{"compound": "O1 S1 Zn2", "space_group": "P4/mmm", "method": "revPBE", "shear modulus (Hill average) [GPa]": 58.16, "Young's modulus (Hill average) [GPa]": 147.9, "elastic constant C11 [GPa]": 196.8, "elastic constant C12 [GPa]": 59.26, "elastic constant C13 [GPa]": 65.46}
{"compound": "ZnZrO3", "space_group": "C2/m", "method": "MACE-MPA-0+D3(BJ) (machine-learned potential)", "shear modulus (Hill average) [GPa]": 58.66, "Young's modulus (Hill average) [GPa]": 152.8}
{"compound": "As1 In3 N1 P1", "space_group": "Imm2", "method": "PBEsol", "shear modulus (Hill average) [GPa]": 30.45, "Young's modulus (Hill average) [GPa]": 80.68, "Poisson's ratio (Hill average)": 0.325, "Vickers hardness (empirical estimate) [GPa]": 4.597, "longitudinal speed of sound in a polycrystal [km/s]": 4.528, "transverse speed of sound in a polycrystal [km/s]": 2.306}
{"compound": "B1 Ga1 P2", "space_group": "R3m", "method": "MACE-MPA-0 (machine-learned potential)", "shear modulus (Hill average) [GPa]": 46.06, "Young's modulus (Hill average) [GPa]": 119.0, "elastic constant C11 [GPa]": 143.5, "elastic constant C12 [GPa]": 54.46, "elastic constant C13 [GPa]": 63.96, "elastic constant C33 [GPa]": 228.5}
{"compound": "Fe1 Pt4 Y1", "space_group": "P-6m2", "method": "SevenNet-0 (machine-learned potential)", "shear modulus (Hill average) [GPa]": 45.12, "Young's modulus (Hill average) [GPa]": 123.9, "elastic constant C11 [GPa]": 217.2, "elastic constant C12 [GPa]": 128.7, "elastic constant C13 [GPa]": 119.9, "elastic constant C33 [GPa]": 302.9}
{"compound": "ScSbSe2Te", "space_group": "R3m", "method": "PET-OMat-S+D3(BJ) (machine-learned potential)", "shear modulus (Hill average) [GPa]": 28.92, "Young's modulus (Hill average) [GPa]": 71.55, "elastic constant C11 [GPa]": 84.22, "elastic constant C12 [GPa]": 23.64, "elastic constant C13 [GPa]": 28.82, "elastic constant C33 [GPa]": 77.41}
{"compound": "Fe8 S1 Se1 Te6", "space_group": "Amm2", "method": "PET-OMat-S (machine-learned potential)", "shear modulus (Hill average) [GPa]": 18.13, "Young's modulus (Hill average) [GPa]": 44.71, "highest zone-centre vibration of the computed cell [cm⁻¹]": 361.8, "Poisson's ratio (Hill average)": 0.233, "longitudinal speed of sound in a polycrystal [km/s]": 2.897, "transverse speed of sound in a polycrystal [km/s]": 1.709}
{"compound": "TaWS3Te", "space_group": "P3m1", "method": "optB88-vdW", "shear modulus (Hill average) [GPa]": 31.38, "Young's modulus (Hill average) [GPa]": 79.19, "elastic constant C11 [GPa]": 188.8, "elastic constant C12 [GPa]": 50.55, "elastic constant C13 [GPa]": 12.77, "elastic constant C33 [GPa]": 59.68}
{"compound": "O1 S5 Y4", "space_group": "P2_12_12", "method": "MACE-MPA-0 (machine-learned potential)", "shear modulus (Hill average) [GPa]": 22.53, "Young's modulus (Hill average) [GPa]": 61.14, "highest zone-centre vibration of the computed cell [cm⁻¹]": 400.6, "energy of mixing from Y2O3 and Y2S3 in the Pbcn structure [meV/atom]": 36.99}
{"compound": "Cd3 K4 O6 Zn1", "space_group": "P1", "method": "MACE-MPA-0 (machine-learned potential)", "shear modulus (Hill average) [GPa]": 19.32, "Young's modulus (Hill average) [GPa]": 51.26, "highest zone-centre vibration of the computed cell [cm⁻¹]": 511.4, "energy of mixing from K2Cd2O3 and K2Zn2O3 in the P21/c structure [meV/atom]": 0.833, "Poisson's ratio (Hill average)": 0.326, "longitudinal speed of sound in a polycrystal [km/s]": 4.212}
{"compound": "Ba2 O6 S1 Se1", "space_group": "Pm", "method": "MACE-MPA-0+D3(BJ) (machine-learned potential)", "shear modulus (Hill average) [GPa]": 25.12, "Young's modulus (Hill average) [GPa]": 64.66, "highest zone-centre vibration of the computed cell [cm⁻¹]": 882.7, "energy of mixing from BaSO3 and BaSeO3 in the P21/m structure [meV/atom]": 1.530, "Poisson's ratio (Hill average)": 0.287, "longitudinal speed of sound in a polycrystal [km/s]": 4.257}
{"compound": "Ga1 In2 O6 Sc1", "space_group": "R3", "method": "PBE", "shear modulus (Hill average) [GPa]": 69.37, "Young's modulus (Hill average) [GPa]": 182.1, "highest zone-centre vibration of the computed cell [cm⁻¹]": 609.4, "energy of mixing from ScInO3 and GaInO3 in the R3c structure [meV/atom]": 3.105, "Poisson's ratio (Hill average)": 0.313, "longitudinal speed of sound in a polycrystal [km/s]": 6.481}
{"compound": "S7 Se1 Sn3 Ti1", "space_group": "Cm", "method": "PET-OMat-S+D3(BJ) (machine-learned potential)", "shear modulus (Hill average) [GPa]": 22.10, "Young's modulus (Hill average) [GPa]": 55.57, "Poisson's ratio (Hill average)": 0.257}
{"compound": "cesium magnesium bromide (CsMgBr3)", "space_group": "R-3m", "method": "SevenNet-0 (machine-learned potential)", "shear modulus (Hill average) [GPa]": 7.35, "Young's modulus (Hill average) [GPa]": 19.13, "elastic constant C11 [GPa]": 25.68, "elastic constant C12 [GPa]": 11.16, "elastic constant C13 [GPa]": 8.43, "elastic constant C33 [GPa]": 38.26}
{"compound": "Hf1 S2 Se2 Sn1", "space_group": "Pm", "method": "PBE+D3(BJ)", "remark": "doubtful", "shear modulus (Hill average) [GPa]": 19.23, "Young's modulus (Hill average) [GPa]": 48.39, "Poisson's ratio (Hill average)": 0.258}
{"compound": "Co1 Fe7 Ni6", "space_group": "P4/mmm", "method": "PET-OMat-S (machine-learned potential)", "shear modulus (Hill average) [GPa]": 76.69, "Young's modulus (Hill average) [GPa]": 199.1, "elastic constant C11 [GPa]": 308.3, "elastic constant C12 [GPa]": 32.98, "elastic constant C13 [GPa]": 136.5, "elastic constant C33 [GPa]": 258.4}
{"compound": "α-bismuth selenide", "measured": "Bi2Se3 (rhombohedral, R-3m): Young's modulus 58.6 GPa (298 K, 360 nm polycrystalline (001)-oriented film on sapphire, nanoindentation)", "method": "PET-MAD-S 1.6+D3(BJ) (machine-learned potential)", "shear modulus (Hill average) [GPa]": 19.17, "Young's modulus (Hill average) [GPa]": 48.43, "elastic constant C11 [GPa]": 71.48, "elastic constant C12 [GPa]": 21.10, "elastic constant C13 [GPa]": 21.69, "elastic constant C33 [GPa]": 43.16}
{"compound": "BaScAlB2O7", "space_group": "R3", "method": "MACE-MPA-0 (machine-learned potential)", "shear modulus (Hill average) [GPa]": 17.41, "Young's modulus (Hill average) [GPa]": 48.62, "highest zone-centre vibration of the computed cell [cm⁻¹]": 1215, "energy of mixing from BaAl2B2O7 and BaSc2B2O7 in the R32 structure [meV/atom]": 8.956, "Poisson's ratio (Hill average)": 0.396, "longitudinal speed of sound in a polycrystal [km/s]": 5.946}
{"compound": "Cd2 Hg1 Se3", "space_group": "P3m1", "method": "PBEsol", "remark": "doubtful: the k-mesh, or the interpolation on it, may be too coarse", "shear modulus (Hill average) [GPa]": 13.67, "Young's modulus (Hill average) [GPa]": 37.70, "elastic constant C11 [GPa]": 74.20, "elastic constant C12 [GPa]": 44.57, "Poisson's ratio (Hill average)": 0.379, "longitudinal speed of sound in a polycrystal [km/s]": 3.292}
{"compound": "O3 S1 Zn4", "space_group": "P-43m", "method": "SevenNet-0 (machine-learned potential)", "shear modulus (Hill average) [GPa]": 33.16, "Young's modulus (Hill average) [GPa]": 89.96, "energy of mixing from ZnO and ZnS in the F-43m structure [meV/atom]": 81.17, "Poisson's ratio (Hill average)": 0.356, "longitudinal speed of sound in a polycrystal [km/s]": 5.439, "transverse speed of sound in a polycrystal [km/s]": 2.570}
{"compound": "rock-salt lead selenide", "measured": "shear modulus 25.3 GPa (rock salt, ultrasonic sound velocity), Young's modulus 64.3 GPa (polycrystal, PECS sintered, resonant ultrasound spectroscopy), C11 124 GPa (cubic), C12 19.8 GPa (rock salt, 195.8 K), C44 15.91 GPa (298 K), Poisson's ratio 0.27 (polycrystal, PECS sintered)", "method": "rev-vdW-DF2", "shear modulus (Hill average) [GPa]": 27.75, "Young's modulus (Hill average) [GPa]": 70.20, "elastic constant C11 [GPa]": 126.3, "elastic constant C12 [GPa]": 11.47, "elastic constant C44 [GPa]": 16.25, "Poisson's ratio (Hill average)": 0.265}
{"compound": "Al1 N4 Sc2 Y1", "space_group": "P2/m", "method": "MACE-MPA-0 (machine-learned potential)", "shear modulus (Hill average) [GPa]": 126.3, "Young's modulus (Hill average) [GPa]": 311.1, "highest zone-centre vibration of the computed cell [cm⁻¹]": 681.8, "Poisson's ratio (Hill average)": 0.231, "longitudinal speed of sound in a polycrystal [km/s]": 8.797, "transverse speed of sound in a polycrystal [km/s]": 5.201}
{"compound": "As1 B2 Sb1", "space_group": "P-4m2", "method": "PET-OMAD-S (machine-learned potential)", "shear modulus (Hill average) [GPa]": 83.11, "Young's modulus (Hill average) [GPa]": 200.8, "energy of mixing from BSb and BAs in the F-43m structure [meV/atom]": 53.53, "Poisson's ratio (Hill average)": 0.208, "longitudinal speed of sound in a polycrystal [km/s]": 6.236, "transverse speed of sound in a polycrystal [km/s]": 3.788}
{"compound": "Al2 In1 Lu1 O6", "space_group": "R3", "method": "PBEsol", "shear modulus (Hill average) [GPa]": 100.0, "Young's modulus (Hill average) [GPa]": 251.2, "highest zone-centre vibration of the computed cell [cm⁻¹]": 706.4, "energy of mixing from InAlO3 and LuAlO3 in the R3c structure [meV/atom]": 10.74, "Poisson's ratio (Hill average)": 0.256, "longitudinal speed of sound in a polycrystal [km/s]": 6.497}
{"compound": "B4 Co6 Y1 Zr1", "space_group": "P6/mmm", "method": "MACE-MPA-0 (machine-learned potential)", "shear modulus (Hill average) [GPa]": 118.0, "Young's modulus (Hill average) [GPa]": 300.8, "elastic constant C11 [GPa]": 366.6, "elastic constant C12 [GPa]": 151.5, "elastic constant C13 [GPa]": 157.6, "elastic constant C33 [GPa]": 339.8}
{"compound": "Al3 Ga1 In8 P12", "space_group": "P1", "method": "PET-OMAD-S (machine-learned potential)", "shear modulus (Hill average) [GPa]": 33.03, "Young's modulus (Hill average) [GPa]": 85.64, "highest zone-centre vibration of the computed cell [cm⁻¹]": 415.1, "energy of mixing from In2GaP3 and In2AlP3 in the Cm structure [meV/atom]": 0.165, "Poisson's ratio (Hill average)": 0.296, "Vickers hardness (empirical estimate) [GPa]": 4.988}
{"compound": "Al2 Ga1 In9 Se9 Te3", "space_group": "P31m", "method": "PET-MAD-S 1.6+D3(BJ) (machine-learned potential)", "shear modulus (Hill average) [GPa]": 16.09, "Young's modulus (Hill average) [GPa]": 40.50, "highest zone-centre vibration of the computed cell [cm⁻¹]": 349.7, "energy of mixing from In3GaTeSe3 and In3AlTeSe3 in the P3m1 structure [meV/atom]": -1.880}
{"compound": "Ge3 S1 Se1 Te1", "space_group": "Cm", "method": "PET-OMAD-S (machine-learned potential)", "shear modulus (Hill average) [GPa]": 25.67, "Young's modulus (Hill average) [GPa]": 64.02}
{"compound": "Gd1 In2 O6 Y1", "space_group": "Cm", "method": "SevenNet-0 (machine-learned potential)", "shear modulus (Hill average) [GPa]": 26.83, "Young's modulus (Hill average) [GPa]": 74.47, "highest zone-centre vibration of the computed cell [cm⁻¹]": 585.1}
{"compound": "ZrPtSi2", "space_group": "Pmn21", "method": "MACE-MPA-0 (machine-learned potential)", "shear modulus (Hill average) [GPa]": 44.45, "Young's modulus (Hill average) [GPa]": 121.4}
{"compound": "Co2 Rh1", "space_group": "P-6m2", "method": "MACE-MPA-0 (machine-learned potential)", "shear modulus (Hill average) [GPa]": 107.1, "Young's modulus (Hill average) [GPa]": 276.4, "elastic constant C11 [GPa]": 387.5, "elastic constant C12 [GPa]": 154.1, "elastic constant C13 [GPa]": 123.2, "elastic constant C33 [GPa]": 400.0}
{"compound": "NaLi5MnCl8", "space_group": "Immm", "method": "PBE", "shear modulus (Hill average) [GPa]": 14.44, "Young's modulus (Hill average) [GPa]": 36.51, "highest zone-centre vibration of the computed cell [cm⁻¹]": 351.0, "largest spin moment on one atom [μB]": 4.356, "energy of mixing from Na6MnCl8 and Li6MnCl8 in the Fm-3m structure [meV/atom]": 9.707, "Poisson's ratio (Hill average)": 0.264}